r2SCAN gives Sr4Au3In (Pmm2) a CIE L* of 77, a CIE a* of 0.00, a b* of 17 and a C* of 17. r2SCAN gives Y4Ni2Pd (I-42d, tetragonal) a CIE L* of 79, a CIE a* of 3, a b* of 1 and a C* of 3. r2SCAN predicts that ordered Ba0.8Sr0.2Mg (P4/mmm, tetragonal) has a CIE L* of 79, a CIE a* of -6, a b* of 2 and a C* of 6. r2SCAN gives V6P2N (C2/m, monoclinic) a CIE L* of 80, a CIE a* of 1, a b* of 2 and a C* of 2. r2SCAN predicts that La5NiIn2 (Pbam, orthorhombic) has a CIE L* of 79, a CIE a* of -3, a b* of 3 and a C* of 4. r2SCAN gives Sc2MgRh4Ga (P4/mmm, tetragonal) a CIE L* of 75, a CIE a* of 10, a b* of 7 and a C* of 12. r2SCAN gives LaPdGe3 (P2/m, monoclinic) a CIE L* of 77, a CIE a* of 0.00, a b* of 2 and a C* of 2. r2SCAN gives Sc4PdZn2In (R-3m, rhombohedral) a CIE L* of 73, a CIE a* of 3, a b* of 3 and a C* of 4.